Computed values

Ta5NbMo6 in Immm by hybrid DFT (HSE06) (remark: doubtful: it includes the strain energy of another functional's geometry) → formation energy from the elements -0.19 eV per atom
Y4AlGa3O12 (yttrium aluminum gallium oxide) in P-1 by DFT (r2SCAN) → formation energy from the elements -3.21 eV per atom
LuScO3 (lutetium scandium oxide) in P63/mmc by hybrid DFT (HSE06) → formation energy from the elements -3.71 eV per atom
AlIn4P3SbAs in Cm by hybrid DFT (HSE06) → formation energy from the elements -0.34 eV per atom
cubic V2ZrO7 in Pa-3 by r2SCAN+D3(BJ)-ATM (remark: doubtful: it includes the strain energy of another functional's geometry) → formation energy from the elements -2.88 eV per atom
Nb3Se12I in P4/mnc by PET-OMat-S (machine-learned potential) → formation energy from the elements -0.57 eV per atom
In2Y6NO in Fm-3m by DFT-LDA (remark: doubtful: it includes the strain energy of another functional's geometry) → formation energy from the elements -1.47 eV per atom
Sc3Rh2Ag in P4/mmm by r2SCAN+D3(BJ)-ATM → formation energy from the elements -0.83 eV per atom
Y8Si3Ge5O28 in P1 by DFT-LDA (remark: doubtful: it includes the strain energy of another functional's geometry) → formation energy from the elements -3.20 eV per atom
Mg-W-Rh compound Mg3WRh4 in I4/mmm by WC (remark: doubtful: it includes the strain energy of another functional's geometry) → formation energy from the elements -0.43 eV per atom
MgCdZnS3 (magnesium cadmium zinc sulfide) in P63mc by hybrid DFT (HSE06) → formation energy from the elements -1.09 eV per atom
Hf2ZrTiN4 (hafnium zirconium titanium nitride) in P3m1 by hybrid DFT (HSE06) (remark: doubtful: it includes the strain energy of another functional's geometry) → formation energy from the elements -1.72 eV per atom
Mg3Sn5O8 (magnesium tin oxide) in Cmm2 by r2SCAN+D3(BJ) → formation energy from the elements -1.82 eV per atom
As2OS2 in P1 by SevenNet-0+D3(BJ) (machine-learned potential) → formation energy from the elements -0.50 eV per atom
RhSn4 in I41/acd by r2SCAN+D3(BJ)-ATM → formation energy from the elements -0.24 eV per atom
CaCu2Pd2Zn2 in Imm2 by DFT (r2SCAN) → formation energy from the elements -0.38 eV per atom
Sr4BiBr5 (strontium bismuth bromide) in C2/m by DFT (r2SCAN) → formation energy from the elements -2.18 eV per atom
Sc-Pt-Rh-In compound Sc2PtRh7In6 in Pm by DFT (r2SCAN) → formation energy from the elements -0.73 eV per atom
HfY4C4N in I4/m by DFT (r2SCAN) → formation energy from the elements -0.69 eV per atom
LaCu2GaGe (lanthanum copper gallium germanide) in P4/nmm by mBEEF (remark: doubtful: it includes the strain energy of another functional's geometry) → formation energy from the elements -0.60 eV per atom
Ta-Ru-Co-Ni compound Ta2RuCoNi4 in Cmmm by DFT (PBEsol) → formation energy from the elements -0.35 eV per atom
BaGeOsO6 in P312 by hybrid DFT (HSE06) → formation energy from the elements -1.69 eV per atom
La5RuSe4 (lanthanum ruthenium selenide) in I4/m by DFT (r2SCAN) → formation energy from the elements -1.86 eV per atom
Al4B4N7P in Pm by PET-MAD-S 1.6 (machine-learned potential) → formation energy from the elements -0.90 eV per atom